DFT results

transition-state theory on r²SCAN+rVV10 run on a-SiO2 (4.1 OH/nm²), reaction O-H* + RuCp2 → O-Ru(C5H5)* + CpH (RuCp2 = bis(cyclopentadienyl)ruthenium) at a full inhibitor layer of (dimethylamino)trimethylsilane (bound by SiMe3(NMe2) + H* → SiC3H9* + C2H7N; 2.8 per nm²), less one molecule per cell,, 1.45 nm² slab cell, gas phase at 10 Pa (remark: not checked against measurements; one patch of a glass that a learned potential made; the slab has a lower form; with estimated vibrations) finished: log10 k_des (k_des in s⁻¹) for the gaseous product at 250 °C = 4.0, log10 γ (γ = reaction probability per collision) at 250 °C = -19.8